crystal	space group	functional	remark	formation energy from the elements [eV atom⁻¹]
ordered Zr$_{1.5}$Ti$_{0.5}$TaGe$_{2}$	Amm2, orthorhombic	rev-vdW-DF2	doubtful: it includes the strain energy of another functional's geometry	-0.6
LiAgIn2Se4	Ama2	r2SCAN meta-GGA	-	-0.7
ordered Zn$_{0.5}$Cd$_{0.5}$S$_{0.5}$Se$_{0.25}$Te$_{0.25}$	Ama2, orthorhombic	r2SCAN meta-GGA	-	-0.7
CsRhS2	R3m	PET-OMAD-S (machine-learned potential)	-	-0.8
SnNi2SeS2	C2/m	vdW-DF2	doubtful: it includes the strain energy of another functional's geometry	-0.3
C18H10Cl2O2Se2	P-1	r²SCAN+rVV10	-	-0.1
titanium aluminum bromide (TiAlBr$_{6}$)	R$\bar{3}$, rhombohedral	r²SCAN+D3(BJ)	-	-1.4
barium iridium nitride (Ba$_{2}$IrN$_{6}$)	Fm$\bar{3}$m, cubic	MACE-MPA-0 (machine-learned potential)	-	1.0
Ti3V3CN5	P3m1	MACE-MPA-0 (machine-learned potential)	-	-1.3
Lu$_{6}$TeO$_{12}$	R$\bar{3}$, rhombohedral	HSE06 hybrid DFT	-	-3.3
rhenium telluride (ReTe$_{2}$)	P6$_{3}$/mmc, hexagonal	r2SCAN meta-GGA	doubtful: it includes the strain energy of another functional's geometry	0.2
BaAu$_{2}$SnTe$_{3}$Se	P1, triclinic	r2SCAN meta-GGA	doubtful: it includes the strain energy of another functional's geometry	-0.7
Cu$_{2}$HgGeSeTe$_{3}$	Cm, monoclinic	GGA-PBEsol	-	-0.1
HfFe$_{5}$ intermetallic	F$\bar{4}$3m, cubic	r2SCAN meta-GGA	-	-0.1
thallium copper selenide (TlCu$_{3}$Se$_{2}$)	C2/m, monoclinic	r2SCAN meta-GGA	-	-0.2
copper cobalt tin selenide (CuCoSnSe$_{4}$)	Imma, orthorhombic	DFT-LDA	doubtful: it includes the strain energy of another functional's geometry	-0.3